First-principles data

- trigonal Hg1 Pd2 Te3 (P-3m1, No. 164): PBEsol density 9.221 g/cm³, mean distance to the nearest neighbour 2.673 Å, lattice constant a 7.909 Å, lattice constant c 5.294 Å, mean distance from Pd to its 6 nearest neighbours 2.701 Å
- orthorhombic Pd2 Pt4 Si3 (Amm2, No. 38): PET-OMat-S (machine-learned potential) formation energy -0.65 eV/atom
- monoclinic S1 Se1 Sn1 (P2_1/m, No. 11): LDA mean electron effective mass 0.29 m_e
- TaNb2CN2 (C2), B substituting for C, under +2.4% of biaxial strain in the (100) plane (on the ordered crystal's own axes), 1 in 4: LDA density of states within about 0.4 eV of the Fermi level 0.469 states/eV per atom
- tetragonal As1 Cu1 N2 (I-42d, No. 122), (1 1 0) facet, 8.0 Å thick: LDA work function 5.42 eV
- triclinic Hf4 S12 Sn1 Ti1 (P-1, No. 2): r2SCAN+rVV10 hole mass (harmonic mean over directions) 0.754 m_e
- rhombohedral C1 Si3 (R3m, No. 160), boron substituting for carbon, 25% B doping: PBEsol lattice constant a 3.369 Å, lattice constant c 17.91 Å, mean distance from the doped site to its 4 nearest neighbours 2.003 Å, change in volume per atom 3.860 %
- monoclinic C3 Ge5 Si6 Sn2 (C2, No. 5): MACE-MPA-0 (machine-learned potential) (remark: doubtful: it relaxed to a cell whose proportions differ from the given one's by over 8%) bulk modulus 79 GPa
- rhombohedral As4 In8 P3 Sb1 (R3m, No. 160): PBEsol volume 27.9 Å³/atom
- SiGe (Pmma): SevenNet-l3i5 (machine-learned potential) volume 21.9 Å³/atom
- orthorhombic Cd2 Hg1 S1 Te2 (Imm2, No. 44): PET-OMat-S+D3(BJ) (machine-learned potential) (remark: without LO-TO splitting) highest zone-center phonon frequency 237 cm-1
- CuAlGe2P4 (I-4), neutral Cu-on-Ge antisite (site 1 of 2), 32-atom cell, from the pure elements: PET-OMat-S (machine-learned potential) formation energy 1.02 eV